| Compound | Space group | Case | Method | Remark | Result |
|---|---|---|---|---|---|
| HfZrN2Br2 | - | sheet, +6% uniaxial strain in its plane, at right angles to a shortest lattice vector, other dimensions held | PET-MAD-S 1.6+D3(BJ) (machine-learned potential) | - | E_strained − E_unstrained 30.51 meV atom⁻¹; uniaxial stress (tension positive) 8.070 N/m |
| monoclinic Ti₂TaHf₃N₆ | C2/m, no. 12 | (001) biaxial strain, ε = -4.5% | PET-OMAD-S (machine-learned potential) | - | E_strained − E_unstrained 79.62 meV atom⁻¹; average in-plane normal stress (+ tensile, − compressive) -28.30 GPa |
| orthorhombic NbTiO₄ | Pmma, no. 51 | -2.25% strain along [010], no Poisson relaxation | MACE-MPA-0 (machine-learned potential) | - | E_strained − E_unstrained 3.910 meV atom⁻¹; axial stress under uniaxial loading (tensile positive) -3.015 GPa |
| CaTa2O6 | P42/mnm | +0.8% biaxial strain in the (100) plane | PBE | - | E_strained − E_unstrained 1.276 meV atom⁻¹; average in-plane normal stress (+ tensile, − compressive) 2.172 GPa |
| tetragonal BiCuOTe | P4/nmm, no. 129 | (100) biaxial strain, ε = +1% | r2SCAN | - | E_strained − E_unstrained 1.407 meV atom⁻¹; average in-plane normal stress (+ tensile, − compressive) 1.265 GPa |
| PdNi3Si4 | Pm | +2% uniaxial strain along [001], other dimensions held | GFN1-xTB (tight binding) | doubtful: it relaxed to a cell whose proportions differ from the given one's by over 8% | E_strained − E_unstrained 2.424 meV atom⁻¹; axial stress under uniaxial loading (tensile positive) 2.412 GPa |
| ordered SbOCl₀.₅Br₀.₅ | - | two-dimensional (2D) nanosheet, +1.2% in-plane uniaxial strain perpendicular to the shortest lattice vector | PET-OMat-S+D3(BJ) (machine-learned potential) | - | E_strained − E_unstrained 0.403 meV atom⁻¹; uniaxial stress (tension positive) 0.420 N/m |
| rhombohedral ordered AlP₀.₂As₀.₈ | R3m, no. 160 | +3% biaxial strain parallel to (0001), zero out-of-plane strain | GFN1-xTB (tight binding) | - | E_strained − E_unstrained 17.87 meV atom⁻¹; average in-plane normal stress (+ tensile, − compressive) 4.077 GPa |
| MoSSe | - | two-dimensional (2D) nanosheet, uniaxial strain of +1.2% parallel to the shortest primitive vector | GFN1-xTB (tight binding) | - | E_strained − E_unstrained 1.063 meV atom⁻¹; uniaxial stress (tension positive) 0.874 N/m |
| pseudocubic cadmium indium selenide | - | +6.75% [110]/[001] shear strain | PET-OMAD-S+D3(BJ) (machine-learned potential) | - | E_strained − E_unstrained 8.912 meV atom⁻¹; shear stress σ_s 1.573 GPa |
| monoclinic ordered In₀.₅Ga₀.₅AlO₃ | Cm, no. 8 | (100) biaxial strain, ε = +1.5% | SevenNet-l3i5 (machine-learned potential) | - | E_strained − E_unstrained 3.907 meV atom⁻¹; average in-plane normal stress (+ tensile, − compressive) 3.699 GPa |
| Zn3SeTe2 | Cmc21 | +1.5% biaxial strain in the (001) plane | PBE | - | E_strained − E_unstrained 3.245 meV atom⁻¹; average in-plane normal stress (+ tensile, − compressive) 1.450 GPa |
| triclinic MnCuO₂ | P1̄, no. 2 | (100) biaxial strain, ε = +1.2% | PET-OMat-S (machine-learned potential) | - | E_strained − E_unstrained 2.812 meV atom⁻¹; average in-plane normal stress (+ tensile, − compressive) 3.128 GPa |
| ZrPtSi2 | Pmn21 | +3% biaxial strain in the (001) plane | MACE-MPA-0 (machine-learned potential) | - | E_strained − E_unstrained 19.66 meV atom⁻¹; average in-plane normal stress (+ tensile, − compressive) 6.387 GPa |
| orthorhombic CoFe₇ | Immm, no. 71 | (001) biaxial strain, ε = +0.5% | MACE-MPA-0 (machine-learned potential) | - | E_strained − E_unstrained 0.749 meV atom⁻¹; average in-plane normal stress (+ tensile, − compressive) 2.018 GPa |
| ordered PdTe₀.₅Se₀.₅S | - | two-dimensional (2D) nanosheet, biaxial strain ε_∥ = -1% | PBE | - | E_strained − E_unstrained 1.960 meV atom⁻¹; avg. in-plane σ_2D (tension > 0) -0.532 N/m |
| tetragonal HgSnPb₂Te₄ | P4/mmm, no. 123 | (110) biaxial strain, ε = +1.5% | PET-MAD-S 1.6 (machine-learned potential) | - | E_strained − E_unstrained 4.054 meV atom⁻¹; average in-plane normal stress (+ tensile, − compressive) 1.260 GPa |
| orthorhombic AgIrMoW | Pmm2, no. 25 | -1.6% axial strain in the [100] direction | LDA | doubtful | E_strained − E_unstrained 5.553 meV atom⁻¹ |
| In3AlN4 | Pc | +2% biaxial strain in the (001) plane | MACE-MPA-0 (machine-learned potential) | - | E_strained − E_unstrained 8.362 meV atom⁻¹; average in-plane normal stress (+ tensile, − compressive) 4.530 GPa |
| monoclinic ordered Sn₀.₄Ge₀.₆Te | Cm, no. 8 | +2.4% biaxial strain parallel to (001), zero out-of-plane strain | PET-MAD-S 1.6 (machine-learned potential) | - | E_strained − E_unstrained 8.631 meV atom⁻¹; average in-plane normal stress (+ tensile, − compressive) 1.760 GPa |
| RbLaS2 | R-3m | +1% biaxial strain in the (0001) plane | PET-OMat-S (machine-learned potential) | - | E_strained − E_unstrained 1.556 meV atom⁻¹; average in-plane normal stress (+ tensile, − compressive) 0.796 GPa |
| tetragonal Zr₆Ba₂BCl₁₇ | I4/m, no. 87 | (110) biaxial strain, ε = -1.2% | PET-MAD-S 1.6 (machine-learned potential) | - | E_strained − E_unstrained 1.531 meV atom⁻¹; average in-plane normal stress (+ tensile, − compressive) -0.746 GPa |
| γ-CuTi | - | -0.8% axial strain in the [100] direction | EAM (force field) | - | E_strained − E_unstrained 0.022 meV atom⁻¹; axial stress under uniaxial loading (tensile positive) -0.142 GPa |
| tetragonal iron | I4/mmm, no. 139 | +2.4% strain along [001], no Poisson relaxation | PBE | doubtful | E_strained − E_unstrained 4.495 meV atom⁻¹ |